## MgHf<sub>2</sub>In<sub>3</sub> (Cmmm)
DFT (r2SCAN) results
wavelength at the reflectance minimum: 610 nm
reflectivity at the dip: 52 %

## YSbS<sub>3</sub> (P2<sub>1</sub>/m)
r2SCAN+rVV10 results
minimum Sb–S interatomic distance: 2.49 angstrom
minimum Y–S interatomic distance: 2.73 angstrom